Simulation summary

| Crystal | Space group | Case | Theory | Result |
|---|---|---|---|---|
| ScTi3Fe8 | P3m1 | double counting: fixed, kelvin: 600 | PBEsol+DMFT at 600 K with a fixed double counting | spectral weight on magnetic ions normalised to the total at the poorer edge of the DMFT energy gap, assigned 0 if there is no gap or a broad band sets it 0.0 % |
| Ra2HfWO6 | P4/mbm, #127 | - | r²SCAN+U | theoretical min. direct gap 1.31 eV |
| Fe2Co3 | R-3m | - | r2SCAN | E_form -0.10 eV atom⁻¹ |
| CsCl-type NH4Cl | P-43m, #215 | - | r2SCAN | average volume per atom 9.4 Å³/atom |